Computed values

At the GGA-PBE level, wurtzite MgTe [P63mc] (-1.5% biaxial strain in the (0001) plane) shows a strain energy of 3.060 meV per atom and an avg. in-plane stress (+ = tension) of -0.934 GPa. According to GGA-PBE, Ga2Al3BN6 [Cm] has a conduction-band effective mass of 0.29 mₑ. In experiments on Co (fcc, Fm-3m) at ambient pressure, a = 3.55 Å (298 K) and the density is 8.8 g/cm³ (298 K). At the GGA-PBEsol level, Co [Fm-3m] (at 20 GPa) shows an a-axis length of 3.398 Å, a theoretical density of 9.974 g/cm³, a mean nearest-neighbor separation of 2.403 Å, a smallest first-neighbour distance of cobalt of 2.403 Å, a longest Co–X distance (X = first-shell neighbor) of 2.403 Å and a volumetric change of -6.527 %. At the PBE+D3(BJ) level, MoS2Se2W [P3m1] (+1% biaxial strain in (0001), no Poisson relaxation) (remark: doubtful: the k-points may have missed a band edge, or a crossing of bands) shows a conduction-band effective mass of 0.56 mₑ. At the GGA-PBE level, Ti4AlN3 [P63/mmc] (+1.2% uniaxial strain along [11-20]) shows a strain energy of 1.618 meV per atom and an axial stress under uniaxial loading (tensile positive) of 4.056 GPa. According to DFT-LDA, CuS2 [Pa-3] (started as Pbca) (remark: doubtful: it includes the strain energy of another functional's geometry) has a ΔE_f of -0.30 eV/atom. According to DFT-LDA, CdMgS2 [R-3m] (+1.5% biaxial strain in (0001), no Poisson relaxation) has a conduction-band effective mass of 0.26 mₑ. At the LAK level, Se4TiW [P-6m2] (remark: doubtful) shows an average DOS within approximately ±0.2 eV of the Fermi level of 0.161 states/eV per atom. At the PET-OMAD-S (machine-learned potential) level, Cl6CuK2La [Fm-3m] (at p = 2 GPa) shows a mean atomic volume of 26.6 Å^3/atom. According to DFT-LDA, SiGe3 [P3m1] (+1.5% biaxial strain in the (0001) plane) has a strain energy of 5.636 meV per atom and an avg. in-plane stress (+ = tension) of 2.693 GPa. According to PBE+D3(BJ), ScSe2TaTe2 [P3m1] (cell parameters taken from ScTaS2Te2) has a theoretical energy gap of 0.00 eV. At the PET-MAD-S 1.6 (machine-learned potential) level, Pb2SnCd2S5 [R3m] (remark: without LO-TO splitting) shows a highest Γ-point phonon frequency of 258 1/cm. At the WC level, Cd4Se5Sn [I4/mmm] (remark: doubtful: it includes the strain energy of another functional's geometry) shows a ΔE_f of -0.48 eV/atom. At the PET-MAD-S 1.6+D3(BJ) (machine-learned potential) level, Ga4SSe2Te [P3m1] shows a wavenumber of the lowest-lying optical phonon at the Brillouin zone centre (negative if imaginary) of 19.13 1/cm. According to PET-OMAD-S (machine-learned potential), GaInTe2 [I4/mcm] (uniaxial strain ∥ [001]: +2.4%) has a mean atomic volume of 28.4 Å^3/atom. At the GGA-PBEsol level, Fe6MnPt [P4/mmm] (+1% axial strain along [110] at fixed cross-section) shows an average DOS within approximately ±0.2 eV of the Fermi level of 1.046 states/eV per atom, a spin polarisation in the vicinity of the Fermi level of 18.12 %, a max. atomic spin moment m_s of 2.433 Bohr magnetons, a strain energy of 0.792 meV per atom and an axial stress under uniaxial loading (tensile positive) of 2.527 GPa.